DFT results

At the r²SCAN+rVV10 level, AuCs3Te2 in R-3c, no. 167 shows an isochoric specific heat at 298 K of 0.174 J/(g K). According to r²SCAN, Ga2SbP in I-42d, no. 122 has an isochoric specific heat at 298 K of 0.312 J/(g K).